DFT results

NiSi2 in Fm-3m by vdW-DF-C09 -> density of states within about 0.2 eV of the Fermi energy 0.293 states/eV per atom, mean Fermi speed 6.919 10⁵ m/s
barium disilicide in I41/amd by r²SCAN -> density of states within about 0.2 eV of the Fermi energy 0.312 states/eV per atom, direction-averaged ρλ 33.43 10⁻¹⁶ Ω m², ρλ perpendicular to the c-axis 29.51 10⁻¹⁶ Ω m², ρλ along the c-axis 45.53 10⁻¹⁶ Ω m²
Rh2In3 in P-3m1, -2.4% [0001] uniaxial strain, lateral dimensions fixed by SCAN -> density of states within about 0.2 eV of the Fermi energy 0.625 states/eV per atom
Pt2IrSi3 in P4/mmm by r²SCAN -> density of states within about 0.2 eV of the Fermi energy 0.400 states/eV per atom
TaCrC in P3m1 by TPSS -> density of states within about 0.2 eV of the Fermi energy 0.436 states/eV per atom, mean Fermi speed 3.907 10⁵ m/s
BaLaTi2O5 in P4/mmm by r²SCAN+D3(BJ)-ATM -> density of states within about 0.2 eV of the Fermi energy 0.373 states/eV per atom
CaZnSi2 in R-3m, at the lattice parameters of CaZnGa2 by AM05 -> density of states within about 0.2 eV of the Fermi energy 0.395 states/eV per atom, mean Fermi speed 6.953 10⁵ m/s
TaPd5 in Cmmm, biaxial ε∥ = +1.6%, (010) plane by r²SCAN -> density of states within about 0.2 eV of the Fermi energy 0.491 states/eV per atom, energy difference ΔE with respect to the unstrained lattice 5.652 meV/atom, half-trace of the in-plane stress tensor (compression negative) 3.658 GPa
SrPd2SiSb in I4mm by r²SCAN+SOC -> density of states within about 0.2 eV of the Fermi energy 0.464 states/eV per atom
PdAu2AgIn in P3m1 by PBEsol+SOC -> density of states within about 0.2 eV of the Fermi energy 0.359 states/eV per atom
Al2B in P-3m1, at the lattice parameters of Al2C by r²SCAN+D3(BJ) -> density of states within about 0.2 eV of the Fermi energy 0.328 states/eV per atom, mean Fermi speed 9.379 10⁵ m/s
MnAg2AuS4 in I-42m, +1% (001) biaxial strain, out-of-plane dimension fixed by HSE06 -> density of states within about 0.2 eV of the Fermi energy 0.332 states/eV per atom, degree of spin polarisation around EF 78.32 %, largest on-site spin moment 3.885 μB
Zn2Si in P-3m1, on the lattice of Zn2Ga by r²SCAN-L -> density of states within about 0.2 eV of the Fermi energy 0.324 states/eV per atom, mean Fermi speed 11.21 10⁵ m/s
HfRhCuAl in F-43m by GGA-PBEsol -> density of states within about 0.2 eV of the Fermi energy 0.588 states/eV per atom, mean Fermi speed 4.196 10⁵ m/s, shear modulus (VRH average) 41.25 GPa, polycrystalline Young's modulus (Hill) 114.7 GPa, elastic modulus C11 208.9 GPa, elastic modulus C12 155.4 GPa
YAuCu in I4mm by GGA-PBEsol -> density of states within about 0.2 eV of the Fermi energy 0.381 states/eV per atom, mean Fermi speed 6.101 10⁵ m/s, shear modulus (VRH average) 30.92 GPa, polycrystalline Young's modulus (Hill) 84.38 GPa, elastic modulus C11 124.1 GPa, elastic modulus C12 80.89 GPa
Ba2CuO3 in Immm, -1% uniaxial strain along [001] by LDA -> density of states within about 0.2 eV of the Fermi energy 0.118 states/eV per atom
HfRh2Ni in P4/mmm by WC -> density of states within about 0.2 eV of the Fermi energy 1.026 states/eV per atom, mean Fermi speed 3.179 10⁵ m/s
Hf2CrN in R-3m by r²SCAN -> density of states within about 0.2 eV of the Fermi energy 0.576 states/eV per atom, mean Fermi speed 3.769 10⁵ m/s, degree of spin polarisation around EF 2.63 %, largest on-site spin moment 3.887 μB
Hf2ZrVN2 in Pm by HSE06 -> density of states within about 0.2 eV of the Fermi energy 0.322 states/eV per atom
Mn2VAl3 in P4/mmm by PBEsol+SOC -> density of states within about 0.2 eV of the Fermi energy 0.598 states/eV per atom, largest on-site spin moment 2.361 μB, largest orbital moment magnitude on any atom 0.025 μB
CdPdAu6 in I4/mmm, at 2 GPa by WC (remark: doubtful) -> density of states within about 0.2 eV of the Fermi energy 0.310 states/eV per atom
W4AuSnC2 in P-6m2 by GGA-PBEsol -> density of states within about 0.2 eV of the Fermi energy 0.745 states/eV per atom
V5Pd in Cmmm, at 3 GPa by GGA-PBEsol -> density of states within about 0.2 eV of the Fermi energy 0.881 states/eV per atom
Ge2Te3 in R-3m by rev-vdW-DF2 -> density of states within about 0.2 eV of the Fermi energy 0.607 states/eV per atom